[ωB97M-V//ωB97X-D3(BJ)] gaseous Pd(CO)3, name: tricarbonylpalladium: ΔE for cation relaxation from the neutral equilibrium structure = -1.01 eV, change in anion energy upon geometry optimization from the neutral structure = -0.10 eV
[ωB97M-V//ωB97X-D3(BJ)] gaseous FeCp2, name: bis(cyclopentadienyl)iron: ΔE for cation relaxation from the neutral equilibrium structure = -0.11 eV
[ωB97M-V//ωB97X-D3(BJ)] gaseous RuCl(OH), name: chloro(hydroxo)ruthenium: ΔE for cation relaxation from the neutral equilibrium structure = -0.63 eV, change in anion energy upon geometry optimization from the neutral structure = -0.12 eV
[ωB97M-V//ωB97X-D3(BJ)] gaseous WO(NH2), name: amidooxotungsten (remark: a ground state's spin is unsure): ΔE for cation relaxation from the neutral equilibrium structure = -0.64 eV, change in anion energy upon geometry optimization from the neutral structure = -0.04 eV
[ωB97M-V//ωB97X-D3(BJ)] gaseous RuCl3Br, name: bromotrichlororuthenium (remark: a ground state's spin is unsure): ΔE for cation relaxation from the neutral equilibrium structure = -0.07 eV, change in anion energy upon geometry optimization from the neutral structure = -1.11 eV
[ωB97M-V//ωB97X-D3(BJ)] gaseous BMe2(OEt), name: ethoxydimethylborane: ΔE for cation relaxation from the neutral equilibrium structure = -0.74 eV
[ωB97M-V//ωB97X-D3(BJ)] gaseous SiMe2I, name: iododimethylsilicon: ΔE for cation relaxation from the neutral equilibrium structure = -1.01 eV, change in anion energy upon geometry optimization from the neutral structure = -0.82 eV
[ωB97M-V//ωB97X-D3(BJ)] gaseous BH3(AsH3), name: (arsine)trihydridoboron: ΔE for cation relaxation from the neutral equilibrium structure = -1.53 eV
[ωB97M-V//ωB97X-D3(BJ)] gaseous SnCl2(OEt), name: dichloro(ethoxo)tin (remark: the ion is at best metastable): ΔE for cation relaxation from the neutral equilibrium structure = -0.95 eV
[ωB97M-V//ωB97X-D3(BJ)] gaseous MoPhCl5, name: pentachloro(phenyl)molybdenum: ΔE for cation relaxation from the neutral equilibrium structure to a rearranged structure = -2.93 eV, change in anion energy upon geometry optimization from the neutral structure = -0.28 eV
[ωB97M-V//ωB97X-D3(BJ)] gaseous FeI3, name: iron triiodide: ΔE for cation relaxation from the neutral equilibrium structure to a rearranged structure = -0.56 eV, change in anion energy upon geometry optimization from the neutral structure = -0.23 eV
[ωB97M-V//ωB97X-D3(BJ)] gaseous GeCl(OMe), name: chloro(methoxo)germanium: ΔE for cation relaxation from the neutral equilibrium structure = -0.64 eV, change in anion energy upon geometry optimization from the neutral structure = -0.34 eV